First-principles data

[GFN1-xTB (tight binding)] SnGeSi₄N₈ (Pm, No. 6), -1.5% axial strain in the [001] direction: elastic strain energy = 1.502 meV atom⁻¹, longitudinal stress in uniaxial tension (+) or compression (−) = -2.719 GPa
[PET-OMat-S (machine-learned potential)] HgZn2Sn3P6 (P-4m2), -1.5% biaxial strain in the (001) plane: elastic strain energy = 3.277 meV atom⁻¹, half-trace of the in-plane stress tensor (compression negative) = -1.448 GPa
[PET-MAD-S 1.6 (machine-learned potential)] Ge2SiC (P-4m2), +2% biaxial strain in the (001) plane: elastic strain energy = 7.381 meV atom⁻¹, half-trace of the in-plane stress tensor (compression negative) = 3.494 GPa
[DFT-r2SCAN] Ge₃Si₅ (Pmm2, No. 25), (001) in-plane biaxial strain of +3% (remark: doubtful): elastic strain energy = 18.94 meV atom⁻¹